First-principles data

montroydite (HgO) | DFT (PBEsol) | computed band-gap energy 1.29 eV; vs expt.: band gap = 1.9 eV (montroydite)
SrPd9As2P3 (P63/mmc) | DFT (r2SCAN) | volume per atom 17.5 Å³ per atom
TlSbS2 (P4122, tetragonal) | a calculation of effective masses (r2SCAN on HSE06's structure, without spin-orbit coupling) | mh* along the lightest direction 0.45 m_0 | hole effective mass in the heaviest direction 1.31 m_0 | VB1–VB2 splitting at the VBM 0.16 eV | minimum CB to CB+1 separation ΔE_min around the CBM 0.60 eV | minimum splitting between the top two valence bands near the VBM 0.11 eV | larger of mean me* and mean mh* at the r²SCAN level 0.80 m_0
MgCaGe (P4/nmm, tetragonal) | DFT (r2SCAN) | clamped-ion permittivity ε∞ computed with the r2SCAN functional 15.34
Cd2(BF4)As (P212121) | r2SCAN+rVV10 with independent particles and HSE06's gap, where absorption reaches 1 per μm (remark: by direct transitions alone, 0.18 eV above the indirect gap) | photon energy at which the absorption coefficient reaches 1 μm⁻¹ 2.92 eV
CdZnCl4 (I-4) | hybrid DFT (HSE06) | computed smallest valence-to-conduction band separation at the same k-point 4.98 eV
NH4Cl3 (R3m, rhombohedral) | DFT (r2SCAN) | volume per atom 14.0 Å³ per atom
SrTlPS4 (P21/m, monoclinic) | hybrid DFT (HSE06) | computed band-gap energy 3.22 eV
NiLiSi2 (Cmcm, orthorhombic) | DFT (PBE) | E_form -0.41 eV per atom
AlLaH6 (R-3, rhombohedral), temperature: 300, bands: hse06, carriers: holes, doping: 19 | strained cells' stresses (r2SCAN) | P-wave modulus M as provided to AMSET 120 GPa
MoNbIn2S4 (Pmm2, orthorhombic) | vdW-DF3-opt2 | calculated density 5.53 g cm⁻³ | energy relative to the most stable decomposition products -20 meV/atom | density of states at the Fermi level 0.14 per eV per atom
Pd2Th2S (I4/mmm, tetragonal) | r2SCAN+rVV10 | volume per atom 21.9 Å³ per atom